Calculations on the (110) AgAlCaY surface in F-43m (10.2 Å thick layer) with HSE06 (remark: doubtful: it includes the strain energy of another functional's geometry) yield a surface energy γ of 0.9 J/m^2.